Calculated properties

1. an isolated pair of neutral Mg and W atoms, lowest electronic state found, head-on collision, by centre-of-mass energy: scalar-relativistic LDA (remark: not checked against measurements) distance of closest approach (at 300 eV) 0.761 Å, distance of closest approach (at 1000 eV) 0.540 Å, distance of closest approach (at 3000 eV) 0.3729 Å
2. an isolated pair of neutral Ca and I atoms, lowest electronic state found, head-on collision, by centre-of-mass energy: scalar-relativistic PBE0 (remark: not checked against measurements) distance of closest approach (at 1 eV) 2.088 Å, distance of closest approach (at 3 eV) 1.992 Å, distance of closest approach (at 10 eV) 1.786 Å, distance of closest approach (at 30 eV) 1.507 Å, distance of closest approach (at 100 eV) 1.168 Å, distance of closest approach (at 300 eV) 0.872 Å
3. an isolated pair of neutral Co and Re atoms, lowest electronic state found, head-on collision, by centre-of-mass energy: scalar-relativistic ωB97M-V (remark: not checked against measurements) distance of closest approach (at 300 eV) 0.849 Å, distance of closest approach (at 1000 eV) 0.644 Å, distance of closest approach (at 3000 eV) 0.469 Å
4. palladium–tantalum neutral-atom pair in isolation, lowest-lying state found, central collision (b = 0), energy in the centre-of-mass frame: scalar-relativistic MP2 (remark: not checked against measurements) distance of closest approach (at 300 eV) 0.946 Å, distance of closest approach (at 1000 eV) 0.720 Å, distance of closest approach (at 3000 eV) 0.531 Å